Relaxed structures from a DFT study of Au on Al's site in ScAl7N8 (Cm)

They can include metastable forms and reference structures, such as a clean host or a free molecule. Learned potentials proposed many of the starting structures, and made any amorphous part.

A periodic cell (Al27AuN32Sc4, charge +1, net moment 3 μB), relaxed in HSE06 with forces of up to 0.14 eV/Å left:
64
Lattice="-5.0116 6.3218 5.4805 5.0116 6.3218 -5.4805 -5.0257 6.3218 -5.484" pbc="T T T"
Al 0.01 11.041 -8.2
N -0.642 9.469 -7.416
Al -2.525 9.464 -7.332
Al -2.449 12.631 -7.305
N -0.541 12.631 -7.304
Al -2.526 15.797 -7.332
Al -4.994 9.467 -5.473
N -3.051 9.471 -5.48
Sc -0.004 9.471 -5.497
N 2.056 9.459 -5.487
Sc -5.035 12.631 -5.459
N -2.97 12.63 -5.487
Al -4.994 15.794 -5.474
N -3.051 15.791 -5.481
Al -2.467 11.063 -4.562
Al -2.468 14.199 -4.562
Al -2.559 7.887 -4.525
Al 2.597 7.94 -4.521
N -5.564 7.978 -4.495
N -5.618 10.941 -4.524
N -0.585 11.132 -4.523
N -5.619 14.321 -4.525
N -5.565 17.284 -4.496
N -0.681 7.911 -4.38
Al -4.978 10.975 -2.791
Al 0.018 11.058 -2.761
Al -4.979 14.287 -2.791
N -3.102 4.716 -2.707
Al 0.048 4.748 -2.667
N 1.943 4.743 -2.732
Al -5.001 7.899 -2.719
N -3.102 7.902 -2.706
Al 0.048 7.87 -2.666
N 1.943 7.874 -2.733
N -3.079 11.035 -2.743
N -3.079 14.227 -2.743
N -5.622 12.631 -2.076
N -0.602 12.631 -1.965
N -0.617 6.309 -1.903
N -5.654 9.472 -1.935
Al -7.535 12.631 -1.877
Al -2.475 12.631 -1.903
Al -2.44 3.147 -1.831
N -0.527 3.138 -1.823
Al -2.51 6.309 -1.837
Al -2.441 9.472 -1.831
N -0.528 9.481 -1.824
Al -4.984 6.309 0.018
N -3.033 6.309 0.015
Sc -5.015 9.469 -0.017
N -2.955 9.481 -0.006
N -7.969 12.631 -0.022
Au -5.002 12.631 -0.035
N -2.807 12.631 0.004
Sc -0.018 12.631 -0.023
Al -2.474 4.711 0.932
Al -2.474 7.907 0.933
N -5.598 7.808 0.957
Al -2.415 11 0.96
Al -7.571 11.053 0.955
N -5.693 11.03 1.1
N -3.094 4.729 2.738
Al -4.994 7.883 2.719
N -3.095 7.89 2.738

A periodic cell (Al27AuN32Sc4, charge +4), relaxed in DD-RSH-CAM with forces of up to 0.29 eV/Å left:
64
Lattice="-5.0116 6.3218 5.4805 5.0116 6.3218 -5.4805 -5.0257 6.3218 -5.484" pbc="T T T"
Al 0.011 11.053 -8.016
Al -2.486 9.406 -7.257
N -0.615 9.451 -7.328
N -0.549 12.627 -7.228
Al -2.427 12.665 -7.249
Al -4.97 9.455 -5.462
Al -4.995 15.737 -5.516
N -3.185 6.311 -5.445
Sc 4.716 6.365 -5.405
Sc -0.014 9.373 -5.389
N 2.069 9.441 -5.447
N -3.056 9.467 -5.442
Sc -5.018 12.646 -5.383
N -2.96 12.64 -5.446
N -3.03 15.793 -5.443
Au 0.56 6.416 -4.932
Al -2.424 11.058 -4.577
Al -2.42 14.208 -4.564
Al -2.607 7.832 -4.477
N -5.61 10.937 -4.493
N -0.571 11.126 -4.525
N -5.629 14.341 -4.508
Al 2.664 7.997 -4.427
N -5.523 8.076 -4.37
N -5.338 17.21 -4.39
N -0.776 7.792 -4.324
Al -4.787 10.566 -2.956
Al -4.845 14.551 -2.907
Al -0.01 10.965 -2.788
N 2.022 4.714 -2.685
N 1.942 7.887 -2.673
N -3.029 11.024 -2.718
N -3.025 14.21 -2.713
N -3.092 4.711 -2.64
Al -4.969 7.842 -2.609
N -3.105 7.888 -2.63
Al 0.007 7.862 -2.646
Al 0.212 4.775 -2.377
N -5.676 12.853 -2.089
N -0.393 12.653 -2.002
Al -2.37 12.607 -1.893
Al -2.428 3.167 -1.773
N -0.521 3.176 -1.839
Al -2.497 6.3 -1.781
N -0.597 6.281 -1.847
N -5.612 9.437 -1.819
Al -2.431 9.43 -1.766
Al -7.529 9.483 -1.806
N -0.552 9.463 -1.792
Al -8.302 12.615 -1.813
N -5.851 12.164 -1.252
N -2.462 12.542 0.027
Al -4.954 6.331 0.07
N -3.013 6.305 0.068
N -2.973 9.494 0.058
Sc -5.029 9.671 0.07
N -5.558 7.924 0.92
Al -2.482 4.708 0.975
Al -2.492 7.895 0.972
Al -2.276 10.929 1.026
Al -8.255 11.06 0.991
Al -4.992 7.977 2.669
N -3.124 4.687 2.762
N -3.102 7.902 2.767

A periodic cell (Al27AuN32Sc4, charge +3, net moment 1 μB), relaxed in DD-RSH-CAM with forces of up to 0.14 eV/Å left:
64
Lattice="-5.0116 6.3218 5.4805 5.0116 6.3218 -5.4805 -5.0257 6.3218 -5.484" pbc="T T T"
Al -0.029 11.066 -8.214
N -0.622 9.478 -7.415
Al -2.497 9.462 -7.329
Al -2.411 12.652 -7.282
N -0.522 12.652 -7.288
Al -4.999 9.445 -5.468
N -3.024 9.46 -5.469
Sc -0.014 9.463 -5.484
N 2.033 9.466 -5.484
N -3.01 12.651 -5.49
N -3.024 15.843 -5.469
Al -4.999 15.858 -5.468
N -5.611 10.94 -4.554
Al -2.466 11.088 -4.563
Al -2.466 14.215 -4.563
N -5.611 14.363 -4.554
N -5.603 7.921 -4.538
Al -2.514 7.949 -4.46
Al 2.539 7.921 -4.542
N -0.582 11.143 -4.525
N -5.603 17.383 -4.538
N -0.63 7.801 -4.264
Al -4.94 10.979 -2.828
N -3.06 11.045 -2.758
Al 0 11.095 -2.755
Al -4.94 14.324 -2.828
N -3.06 14.259 -2.758
N -3.136 4.737 -2.709
N 1.984 4.762 -2.705
Al -5.041 7.916 -2.733
N -3.136 7.922 -2.709
N 1.984 7.898 -2.706
Al 0.137 4.709 -2.603
Al 0.137 7.951 -2.603
N -5.56 12.652 -2.149
N -0.67 6.33 -1.98
Al -7.463 12.652 -2.008
N -5.634 9.504 -1.934
Al -2.533 12.652 -1.895
N -0.635 12.651 -1.895
Al -2.459 3.163 -1.824
N -0.534 3.16 -1.824
Al -2.633 6.33 -1.836
Al -7.509 9.519 -1.848
Al -2.459 9.497 -1.824
N -0.535 9.5 -1.824
Sc -9.864 12.652 -0.051
N -7.644 12.652 -0.054
Au -5.31 12.652 -0.127
Al -4.975 6.33 0.029
N -3.003 6.33 0.018
Sc -0.039 6.33 0.03
Sc -5.026 9.519 -0.004
N -2.979 9.515 -0.004
N -3.151 12.651 -0.038
Al -2.478 4.708 0.922
Al -2.478 7.952 0.922
Al -2.472 11.06 0.938
N -5.593 7.839 0.955
Al -7.525 11.033 1.021
N -5.641 11.181 1.216
N -3.102 4.751 2.73
Al -5.012 7.886 2.726
N -3.102 7.908 2.73

A periodic cell (Al27AuN32Sc4, charge +2, net moment 2 μB), relaxed in DD-RSH-CAM:
64
Lattice="-5.0116 6.3218 5.4805 5.0116 6.3218 -5.4805 -5.0257 6.3218 -5.484" pbc="T T T"
Al -0.01 11.073 -8.219
N -0.643 9.493 -7.43
Al -2.525 9.472 -7.324
Al -2.436 12.642 -7.288
N -0.535 12.642 -7.285
N 1.867 6.32 -5.479
Al -5.019 9.452 -5.464
N -3.064 9.479 -5.469
Sc 0.024 9.534 -5.517
N 2.072 9.47 -5.476
N -2.985 12.642 -5.483
Al -5.019 15.832 -5.464
N -3.063 15.805 -5.469
Sc -5.047 12.642 -5.447
Al -2.471 11.088 -4.555
Al -2.471 14.196 -4.555
N -5.599 7.91 -4.534
Al 2.54 7.917 -4.527
Al -2.49 7.986 -4.473
N -5.62 10.935 -4.519
N -0.592 11.156 -4.498
N -5.619 14.349 -4.519
N -5.599 17.375 -4.534
N -0.633 8.025 -4.325
Al -4.947 10.944 -2.809
Al -4.947 14.34 -2.808
N -3.112 4.73 -2.711
N 1.96 4.755 -2.713
Al -5.021 7.889 -2.738
N -3.112 7.911 -2.711
N 1.96 7.885 -2.712
N -3.065 11.035 -2.737
Al -0.003 11.079 -2.737
N -3.065 14.249 -2.736
Al 0.082 4.753 -2.618
Al 0.082 7.888 -2.618
N -5.578 12.642 -2.157
Al -7.474 12.642 -1.962
N -0.617 6.32 -1.91
N -5.654 9.469 -1.949
Al -2.528 12.642 -1.869
N -0.632 12.642 -1.869
N -0.531 3.146 -1.813
Al -2.436 3.16 -1.816
Al -2.513 6.32 -1.829
Al -7.536 9.491 -1.844
Al -2.435 9.48 -1.817
N -0.53 9.494 -1.813
Al -4.982 6.32 0.037
N -3.028 6.32 0.025
Sc -4.987 9.428 -0.036
N -2.94 9.492 0.004
Sc -9.844 12.642 -0.026
N -7.597 12.642 -0.013
Au -5.249 12.642 -0.028
Al -2.47 4.718 0.94
Al -2.47 7.923 0.94
N -5.604 7.806 0.983
Al -7.502 10.976 1.007
Al -2.471 11.045 0.954
N -5.645 10.937 1.156
Al -5.015 7.884 2.743
N -3.106 4.749 2.752
N -3.105 7.891 2.753

A periodic cell (Al27AuN32Sc4, charge +1, net moment 1 μB), relaxed in DD-RSH-CAM with forces of up to 0.16 eV/Å left:
64
Lattice="-5.0116 6.3218 5.4805 5.0116 6.3218 -5.4805 -5.0257 6.3218 -5.484" pbc="T T T"
Al -0.019 11.057 -8.216
N -0.639 9.472 -7.433
Al -2.519 9.459 -7.338
Al -2.444 12.63 -7.287
N -0.543 12.631 -7.286
Al -2.519 15.802 -7.338
Al -5.01 9.42 -5.471
N 2.049 9.442 -5.489
N -3.045 9.45 -5.474
Sc 0 9.47 -5.503
N -2.982 12.631 -5.476
Al -5.01 15.841 -5.473
N -3.044 15.812 -5.474
Sc -5.052 12.632 -5.415
N -5.62 10.891 -4.551
Al -2.464 11.066 -4.559
Al -2.465 14.196 -4.559
N -5.62 14.373 -4.551
N -5.601 7.888 -4.533
Al -2.471 7.946 -4.465
Al 2.531 7.886 -4.541
N -0.585 11.135 -4.517
N -5.602 17.373 -4.535
N -0.632 7.961 -4.286
Al -4.967 10.962 -2.825
N -3.07 11.024 -2.752
Al -0.003 11.066 -2.751
N -3.07 14.239 -2.751
Al -4.967 14.3 -2.826
N -3.123 4.723 -2.707
N 1.955 4.747 -2.714
Al -5.029 7.884 -2.735
N -3.122 7.895 -2.705
N 1.956 7.869 -2.713
Al 0.065 4.747 -2.609
Al 0.066 7.872 -2.608
N -5.57 12.631 -2.226
N -5.651 9.468 -1.951
Al -7.439 12.631 -2.004
N -0.62 6.309 -1.864
Al -2.532 12.631 -1.874
N -0.632 12.631 -1.894
Al -2.44 3.145 -1.825
N -0.53 3.126 -1.809
Al -2.514 6.308 -1.824
Al -2.442 9.475 -1.824
N -0.531 9.493 -1.81
N -7.622 12.632 -0.051
Au -5.268 12.63 -0.124
Al -4.977 6.31 0.028
N -3.023 6.308 0.028
Sc -5.011 9.47 -0.023
N -2.962 9.496 -0.007
Sc -9.85 12.631 -0.047
N -3.134 12.632 -0.031
Al -2.471 4.686 0.923
Al -2.471 7.93 0.924
Al -2.482 11.055 0.938
N -5.597 7.806 0.964
Al -7.483 10.995 1.015
N -5.644 10.979 1.193
N -3.108 4.73 2.734
Al -5.015 7.875 2.73
N -3.108 7.887 2.734

A periodic cell (Al27AuN32Sc4, net moment 2 μB), relaxed in DD-RSH-CAM with forces of up to 0.14 eV/Å left:
64
Lattice="-5.0116 6.3218 5.4805 5.0116 6.3218 -5.4805 -5.0257 6.3218 -5.484" pbc="T T T"
Al 0.007 11.05 -8.187
N -0.639 9.474 -7.414
Al -2.519 9.469 -7.326
Al -2.447 12.643 -7.287
N -0.543 12.641 -7.288
N 2.221 6.32 -5.473
Sc -0.01 9.44 -5.482
Al -4.985 9.45 -5.465
N -3.035 9.468 -5.468
N 2.05 9.456 -5.477
N -2.964 12.642 -5.468
Al -4.984 15.833 -5.466
N -3.035 15.817 -5.47
Sc -5.035 12.643 -5.409
Al -2.455 11.067 -4.553
Al -2.456 14.218 -4.554
Al -2.525 7.883 -4.499
Al 2.588 7.933 -4.509
N -5.568 7.971 -4.48
N -5.615 10.912 -4.547
N -0.577 11.134 -4.524
N -5.616 14.372 -4.548
N -5.569 17.312 -4.481
N -0.672 7.915 -4.318
Al -4.989 11.001 -2.806
Al 0.018 11.071 -2.759
Al -4.99 14.283 -2.806
N -3.108 4.732 -2.685
N 1.945 4.755 -2.707
Al -5.005 7.912 -2.705
N -3.109 7.908 -2.686
N 1.943 7.884 -2.708
N -3.076 11.039 -2.746
N -3.077 14.246 -2.748
Al 0.041 4.762 -2.641
Al 0.041 7.878 -2.64
N -5.616 12.642 -2.195
N -0.611 12.642 -1.969
N -0.612 6.32 -1.851
N -5.65 9.489 -1.932
Al -7.486 12.643 -1.902
Al -2.493 12.643 -1.89
N -0.527 3.137 -1.805
Al -2.439 3.154 -1.82
Al -2.504 6.32 -1.814
Al -7.53 9.491 -1.847
Al -2.44 9.485 -1.821
N -0.528 9.505 -1.805
Au -5.073 12.641 -0.134
Al -4.98 6.321 0.03
N -3.028 6.319 0.034
Sc -5.021 9.522 -0.001
N -2.96 9.505 0.003
N -7.954 12.642 -0.028
Sc -0.004 12.642 -0.026
Al -2.466 4.706 0.938
Al -2.466 7.932 0.937
N -5.588 7.829 0.957
Al -2.425 11.028 0.973
Al -7.537 11.08 0.982
N -5.684 11.047 1.162
N -3.099 4.735 2.739
Al -4.995 7.892 2.722
N -3.1 7.906 2.738

A periodic cell (Al27AuN32Sc4, charge -1, net moment 1 μB), relaxed in DD-RSH-CAM with forces of up to 0.16 eV/Å left:
64
Lattice="-5.0116 6.3218 5.4805 5.0116 6.3218 -5.4805 -5.0257 6.3218 -5.484" pbc="T T T"
Al 0.022 11.026 -8.179
N -0.639 9.455 -7.408
Al -2.518 9.464 -7.334
Al -2.448 12.633 -7.307
N -0.544 12.633 -7.301
Al -2.518 15.802 -7.335
Sc -0.011 9.404 -5.479
N 2.061 9.443 -5.48
Al -4.972 9.458 -5.467
N -3.039 9.473 -5.484
N -2.95 12.633 -5.48
Al -4.973 15.808 -5.467
N -3.04 15.793 -5.484
Sc -5.021 12.633 -5.426
Al -2.45 11.054 -4.558
Al -2.45 14.213 -4.558
Al -2.566 7.852 -4.525
Al 2.629 7.914 -4.524
N -5.529 8.013 -4.456
N -5.611 10.922 -4.549
N -0.571 11.116 -4.545
N -5.611 14.344 -4.549
N -5.53 17.253 -4.456
N -0.727 7.903 -4.338
Al -5.004 11.023 -2.79
Al 0.034 11.057 -2.777
Al -5.004 14.243 -2.79
N -3.104 4.722 -2.677
N 1.941 4.746 -2.727
Al 0.026 4.756 -2.68
Al -4.989 7.919 -2.698
N -3.104 7.901 -2.676
Al 0.027 7.867 -2.68
N 1.941 7.875 -2.728
N -3.077 11.037 -2.75
N -3.077 14.23 -2.75
N -5.656 12.633 -2.161
N -0.577 12.633 -2.04
N -0.609 6.312 -1.864
N -5.651 9.489 -1.927
Al -7.498 12.633 -1.861
Al -2.454 12.633 -1.883
Al -2.434 3.142 -1.825
N -0.522 3.13 -1.812
Al -2.501 6.311 -1.82
Al -2.435 9.481 -1.825
N -0.523 9.493 -1.812
Al -4.98 6.311 0.019
N -3.028 6.311 0.03
Sc -5.023 9.541 0.001
N -2.952 9.501 0.002
N -8.075 12.633 -0.03
Au -4.91 12.633 -0.05
N -2.561 12.633 -0.002
Sc -0.169 12.633 -0.032
Al -2.461 4.698 0.936
N -5.583 7.828 0.936
Al -2.461 7.924 0.936
Al -2.383 11.031 0.957
Al -7.578 11.092 0.955
N -5.739 11.042 1.142
N -3.094 4.717 2.731
Al -4.978 7.887 2.703
N -3.093 7.905 2.731

A periodic cell (Al27AuN32Sc4, charge -2), relaxed in DD-RSH-CAM:
64
Lattice="-5.0116 6.3218 5.4805 5.0116 6.3218 -5.4805 -5.0257 6.3218 -5.484" pbc="T T T"
Al 0.021 11.024 -8.181
N -0.653 9.458 -7.42
Al -2.527 9.466 -7.329
Al -2.455 12.633 -7.308
N -0.548 12.633 -7.3
Al -2.526 15.801 -7.329
N 2.489 6.311 -5.471
Sc -0.005 9.387 -5.482
N 2.076 9.45 -5.474
Al -4.978 9.458 -5.461
N -3.058 9.482 -5.487
N -2.956 12.633 -5.481
Al -4.978 15.809 -5.461
N -3.058 15.784 -5.488
Sc -5.025 12.633 -5.437
Al -2.447 11.05 -4.56
Al -2.447 14.216 -4.56
Al -2.532 7.868 -4.526
Al 2.619 7.913 -4.524
N -5.535 8.013 -4.452
N -5.607 10.927 -4.546
N -0.571 11.123 -4.547
N -5.607 14.34 -4.546
N -5.535 17.253 -4.452
N -0.734 7.994 -4.322
Al -5.006 11.027 -2.777
N -3.072 11.033 -2.751
Al 0.027 11.056 -2.78
Al -5.006 14.239 -2.777
N -3.072 14.233 -2.751
N -3.108 4.721 -2.67
Al 0.015 4.74 -2.701
N 1.94 4.746 -2.724
Al -4.99 7.92 -2.701
N -3.108 7.901 -2.67
Al 0.015 7.882 -2.701
N 1.94 7.876 -2.724
N -5.683 12.633 -2.204
N -0.581 12.633 -2.034
N -0.613 6.311 -1.879
N -5.664 9.486 -1.939
Al -7.502 12.633 -1.853
Al -2.465 12.633 -1.87
Al -2.43 3.144 -1.82
N -0.524 3.116 -1.794
Al -2.502 6.311 -1.822
Al -2.43 9.479 -1.82
N -0.524 9.506 -1.794
Au -4.851 12.633 -0.116
Al -4.983 6.311 0.021
N -3.027 6.311 0.03
N -2.935 9.495 0.006
Sc -5.016 9.557 -0.002
N -8.063 12.633 -0.018
Sc -0.157 12.633 -0.023
Al -2.456 4.7 0.939
N -5.583 7.821 0.933
Al -2.456 7.923 0.939
Al -2.392 11.031 0.957
Al -7.544 11.076 0.955
N -5.746 10.951 1.158
N -3.099 4.716 2.73
Al -4.985 7.888 2.701
N -3.1 7.906 2.73

A periodic cell (Al27AuN32Sc4, charge -3, net moment 1 μB), relaxed in DD-RSH-CAM:
64
Lattice="-5.0116 6.3218 5.4805 5.0116 6.3218 -5.4805 -5.0257 6.3218 -5.484" pbc="T T T"
Al 0.024 11.027 -8.169
N -0.661 9.466 -7.419
Al -2.529 9.464 -7.33
Al -2.462 12.633 -7.297
N -0.553 12.633 -7.293
Al -2.529 15.802 -7.33
Sc 0.006 9.331 -5.488
Al -4.965 9.439 -5.468
N 2.088 9.446 -5.467
N -3.051 9.475 -5.495
N -2.964 12.633 -5.472
Al -4.965 15.827 -5.468
N -3.051 15.791 -5.495
N 2.631 6.311 -5.436
Sc -5.043 12.633 -5.365
N -5.595 10.878 -4.559
Al -2.437 11.042 -4.566
N -0.562 11.109 -4.574
Al -2.437 14.224 -4.567
N -5.595 14.388 -4.559
Al -2.544 7.864 -4.522
Al 2.641 7.906 -4.518
N -5.503 8.012 -4.439
N -5.503 17.254 -4.439
N -0.759 7.997 -4.283
Al -5.002 11.025 -2.768
N -3.062 11.016 -2.766
Al 0.005 11.056 -2.795
Al -5.002 14.241 -2.769
N -3.062 14.25 -2.766
N -3.108 4.73 -2.652
Al 0.017 4.743 -2.678
N 1.942 4.749 -2.717
Al -4.988 7.917 -2.689
N -3.108 7.892 -2.652
Al 0.016 7.879 -2.679
N 1.942 7.874 -2.717
N -5.793 12.633 -2.455
N -0.603 12.633 -2.061
N -5.672 9.479 -1.939
Al -7.527 12.633 -1.891
Al -2.426 3.144 -1.817
N -0.525 3.109 -1.791
Al -2.488 6.311 -1.803
N -0.598 6.311 -1.837
Al -2.426 9.479 -1.817
N -0.524 9.513 -1.791
Al -2.528 12.633 -1.824
Au -4.915 12.632 -0.14
Al -4.973 6.311 0.022
N -3.013 6.311 0.045
N -2.924 9.498 0.013
Sc -5.005 9.613 -0.007
N -8.055 12.633 -0.035
Sc -0.174 12.633 -0.036
N -5.573 7.835 0.907
Al -2.439 4.693 0.955
Al -2.439 7.929 0.955
Al -2.37 11.038 0.962
Al -7.556 11.08 0.958
N -5.771 10.947 1.198
N -3.128 4.697 2.726
Al -5.007 7.889 2.685
N -3.129 7.926 2.726

A periodic cell (Al27AuN32Sc4, charge -4), relaxed in DD-RSH-CAM with forces of up to 0.17 eV/Å left:
64
Lattice="-5.0116 6.3218 5.4805 5.0116 6.3218 -5.4805 -5.0257 6.3218 -5.484" pbc="T T T"
Al 0.033 11.03 -8.166
N -0.659 9.476 -7.419
Al -2.521 9.465 -7.324
Al -2.472 12.633 -7.262
N -0.554 12.633 -7.276
Al -2.52 15.801 -7.324
Sc 0.003 9.318 -5.482
Al -4.927 9.381 -5.488
N -3.015 9.447 -5.489
N -3.015 15.819 -5.489
Al -4.928 15.884 -5.486
N 2.588 6.311 -5.413
N 2.081 9.446 -5.444
N -2.992 12.633 -5.444
Sc -5.113 12.633 -5.22
N -5.55 10.765 -4.588
Al -2.453 11.042 -4.558
N -0.571 11.106 -4.576
Al -2.453 14.224 -4.557
N -5.551 14.5 -4.587
Al -2.505 7.846 -4.516
Al 2.648 7.907 -4.501
N -5.496 7.976 -4.433
N -5.496 17.291 -4.433
N -0.717 7.963 -4.264
N -5.991 12.632 -3.05
N -3.065 11.009 -2.763
Al -5.02 11.067 -2.75
Al -0.008 11.063 -2.796
N -3.065 14.257 -2.763
N 1.944 4.754 -2.695
Al -4.979 7.914 -2.685
N 1.944 7.869 -2.695
Al -5.02 14.198 -2.747
N -3.094 4.734 -2.649
Al 0.016 4.751 -2.637
N -3.094 7.889 -2.649
Al 0.016 7.872 -2.637
N -0.64 12.633 -2.061
N -5.669 9.47 -1.94
Al -7.46 12.633 -1.92
Al -2.432 3.139 -1.796
N -0.53 3.092 -1.793
Al -2.475 6.312 -1.78
N -0.593 6.311 -1.78
Al -2.431 9.483 -1.796
N -0.529 9.531 -1.792
Al -2.587 12.633 -1.802
Au -5.004 12.634 -0.346
Al -4.963 6.312 0.033
N -2.931 9.499 0.036
Sc -5.009 9.626 -0.002
N -8.048 12.632 -0.045
Sc -0.177 12.633 -0.044
N -3.012 6.311 0.05
N -5.583 7.839 0.905
Al -2.371 4.724 1.011
Al -2.372 7.899 1.011
Al -2.364 11.037 0.979
Al -7.516 11.098 0.965
N -5.728 10.983 1.215
Al -5.02 7.881 2.685
N -3.148 4.682 2.753
N -3.148 7.941 2.753

A periodic cell (Al27AuN32Sc4, charge +2), relaxed in DD-RSH-CAM with forces of up to 0.17 eV/Å left:
64
Lattice="-5.0116 6.3218 5.4805 5.0116 6.3218 -5.4805 -5.0257 6.3218 -5.484" pbc="T T T"
Al -0.006 11.08 -8.213
N -0.624 9.494 -7.421
Al -2.509 9.475 -7.331
Al -2.426 12.652 -7.285
N -0.531 12.652 -7.293
Al -5.006 9.449 -5.473
N -3.033 9.465 -5.467
Sc -0.003 9.477 -5.489
N 2.043 9.467 -5.487
N -2.972 12.653 -5.479
N -3.03 15.841 -5.467
Al -5.004 15.855 -5.473
Sc -5.041 12.652 -5.401
Al -2.461 11.09 -4.563
Al -2.461 14.215 -4.562
N -5.602 7.913 -4.537
Al 2.531 7.92 -4.534
Al -2.488 7.958 -4.462
N -5.622 10.914 -4.538
N -0.58 11.149 -4.519
N -5.622 14.39 -4.538
N -5.6 17.392 -4.538
N -0.614 7.853 -4.293
Al -4.941 10.967 -2.829
N -3.057 11.04 -2.755
Al 0.003 11.084 -2.754
Al -4.941 14.337 -2.829
N -3.057 14.264 -2.755
N -3.108 4.748 -2.707
N 1.973 4.765 -2.708
Al -5.018 7.903 -2.733
N -3.108 7.914 -2.707
N 1.972 7.895 -2.707
Al 0.093 4.789 -2.583
Al 0.092 7.872 -2.585
N -5.556 12.652 -2.179
Al -7.45 12.653 -2.01
Al -7.519 9.508 -1.852
N -5.635 9.489 -1.94
Al -2.534 12.652 -1.891
N -0.634 12.652 -1.899
Al -2.442 3.169 -1.822
N -0.529 3.163 -1.83
Al -2.507 6.331 -1.812
N -0.611 6.331 -1.843
Al -2.442 9.492 -1.822
N -0.528 9.498 -1.829
Sc -9.853 12.654 -0.052
N -7.624 12.652 -0.055
Au -5.308 12.651 -0.14
Al -4.972 6.331 0.023
N -3.023 6.329 0.03
Sc -5.012 9.506 -0.009
N -2.966 9.516 -0.006
N -3.148 12.654 -0.038
Al -2.475 4.712 0.923
Al -2.475 7.948 0.922
Al -2.479 11.065 0.945
N -5.592 7.834 0.961
Al -7.497 11.024 1.019
N -5.624 11.129 1.188
N -3.1 4.753 2.736
Al -5.008 7.899 2.726
N -3.099 7.908 2.735

A periodic cell (Al27AuN32Sc4, charge +2), relaxed in DD-RSH-CAM with forces of up to 0.14 eV/Å left:
64
Lattice="-5.0116 6.3218 5.4805 5.0116 6.3218 -5.4805 -5.0257 6.3218 -5.484" pbc="T T T"
Al -0.01 11.081 -8.216
N -0.629 9.497 -7.421
Al -2.512 9.483 -7.333
Al -2.428 12.652 -7.286
N -0.532 12.652 -7.288
Al -5.01 9.455 -5.47
N -3.04 9.475 -5.472
Sc 0.006 9.499 -5.498
N 2.053 9.469 -5.488
N -2.974 12.652 -5.48
Al -5.01 15.849 -5.47
N -3.04 15.829 -5.472
Sc -5.04 12.652 -5.421
Al -2.459 11.092 -4.559
Al -2.459 14.213 -4.559
N -5.596 7.916 -4.538
Al 2.541 7.919 -4.538
Al -2.494 7.97 -4.469
N -5.619 10.926 -4.53
N -0.579 11.153 -4.513
N -5.619 14.378 -4.531
N -5.596 17.389 -4.539
N -0.625 7.92 -4.307
Al -4.944 10.965 -2.818
Al -4.944 14.34 -2.818
N -3.112 4.746 -2.71
N 1.969 4.769 -2.717
Al -5.022 7.902 -2.735
N -3.112 7.915 -2.71
N 1.969 7.892 -2.717
N -3.06 11.046 -2.749
Al 0.004 11.085 -2.749
N -3.06 14.259 -2.749
Al 0.091 4.783 -2.602
Al 0.091 7.878 -2.602
N -5.561 12.652 -2.153
Al -7.462 12.653 -1.996
N -0.611 6.33 -1.866
Al -7.523 9.5 -1.853
N -5.64 9.486 -1.94
Al -2.522 12.652 -1.883
N -0.625 12.652 -1.89
Al -2.439 3.169 -1.826
N -0.526 3.164 -1.826
Al -2.508 6.33 -1.82
Al -2.439 9.491 -1.826
N -0.527 9.497 -1.826
Au -5.289 12.653 -0.115
Al -4.972 6.331 0.028
N -3.022 6.33 0.028
Sc -5.006 9.483 -0.017
N -2.959 9.514 -0.007
Sc -9.849 12.653 -0.046
N -7.62 12.652 -0.046
N -3.147 12.653 -0.034
Al -2.472 4.714 0.924
Al -2.473 7.946 0.924
Al -2.471 11.064 0.942
N -5.591 7.829 0.968
Al -7.506 11.013 1.012
N -5.637 11.063 1.173
N -3.098 4.752 2.739
Al -5.007 7.898 2.732
N -3.098 7.909 2.738

A periodic cell (Al27AuN32Sc4), relaxed in DD-RSH-CAM with forces of up to 0.11 eV/Å left:
64
Lattice="-5.0116 6.3218 5.4805 5.0116 6.3218 -5.4805 -5.0257 6.3218 -5.484" pbc="T T T"
Al -0.014 11.056 -8.213
N -0.648 9.476 -7.446
Al -2.521 9.463 -7.331
Al -2.447 12.633 -7.287
N -0.542 12.634 -7.286
Al -2.521 15.803 -7.334
Al -5.009 9.418 -5.463
N 2.068 9.448 -5.483
N -3.054 9.454 -5.472
Sc 0.005 9.472 -5.498
N -2.98 12.634 -5.473
Al -5.006 15.848 -5.465
N -3.05 15.811 -5.473
Sc -5.05 12.635 -5.427
N -5.613 10.895 -4.551
Al -2.46 11.065 -4.556
Al -2.459 14.202 -4.555
N -5.614 14.374 -4.553
N -5.604 7.884 -4.527
Al 2.519 7.882 -4.54
Al -2.418 7.963 -4.466
N -0.583 11.157 -4.513
N -5.598 17.382 -4.528
N -0.62 8.06 -4.292
Al -4.969 10.98 -2.815
Al -4.968 14.295 -2.818
N -3.118 4.723 -2.702
N 1.958 4.749 -2.707
Al -5.025 7.89 -2.734
N -3.118 7.9 -2.707
N 1.956 7.872 -2.708
N -3.064 11.023 -2.748
Al -0.002 11.064 -2.748
N -3.063 14.242 -2.746
Al 0.059 4.731 -2.631
Al 0.054 7.895 -2.643
N -5.569 12.641 -2.252
N -5.658 9.472 -1.966
Al -7.413 12.635 -1.991
N -0.614 6.314 -1.88
Al -2.531 12.631 -1.864
N -0.624 12.634 -1.884
Al -2.429 3.145 -1.819
N -0.524 3.118 -1.785
Al -2.506 6.313 -1.833
Al -2.428 9.476 -1.82
N -0.523 9.507 -1.785
Au -5.247 12.604 -0.099
Al -4.971 6.314 0.028
N -3.013 6.311 0.024
Sc -5.006 9.477 -0.019
N -2.945 9.494 -0.002
Sc -9.827 12.635 -0.038
N -7.603 12.624 -0.037
N -3.115 12.623 -0.022
Al -2.462 4.69 0.928
Al -2.463 7.932 0.928
Al -2.483 11.056 0.942
N -5.594 7.795 0.968
Al -7.437 10.976 1.021
N -5.632 10.89 1.202
N -3.103 4.738 2.739
Al -5.015 7.882 2.734
N -3.106 7.887 2.738
